Calculated properties

Hf2ZrTiN4Br4, freestanding sheet; r2SCAN (remark: doubtful); conduction band minimum below the vacuum level: 4.92 eV
HfSn2S5Se, sheet, -1.5% biaxial strain in its plane; r2SCAN (remark: doubtful); conduction band minimum below the vacuum level: 5.49 eV